r²SCAN+rVV10 run on C20H20N6O8Zn [P-1] finished: elastic constant (C44) = 6.4 GPa, elastic constant (C55) = 24.5 GPa, elastic constant (C66) = 6.1 GPa, elastic constant (C14) = -5.6 GPa, elastic constant (C15) = 1.9 GPa, elastic constant (C16) = 2.1 GPa
DFT-r2SCAN run on PtRhTaZn [I-4m2] finished: elastic constant (C11) = 293 GPa, elastic constant (C12) = 226 GPa, elastic constant (C13) = 188 GPa, elastic constant (C33) = 392 GPa, elastic constant (C44) = 94.7 GPa, elastic constant (C66) = 177 GPa